DFT results

| compound | symmetry | method | computed lowest direct bandgap [eV] |
|---|---|---|---|
| HfNb3S6 | R-3 | LAK | 0.905 |